First-principles data

HSEsol run on (100)-oriented tetragonal Rh₂AgGa₂ surface [P4/mbm], 3.5 Å thin film finished: calculated band gap = 0.00 eV
r2SCAN+SOC run on (100)-oriented tetragonal TaSiP surface [P4/nmm], 5.1 Å thin film finished: calculated band gap = 0.00 eV
HSE run on tetragonal ScAsTe [P4/nmm], neutral As-on-Sc antisite defect, relative to the pure elements, supercell of 24 atoms (remark: doubtful: it includes the strain energy of another functional's geometry) finished: formation energy = 4.61 eV
r²SCAN run on NaAlSe2 [I4/mcm], (100) surface, 3.8 Å film finished: electron affinity = 2.77 eV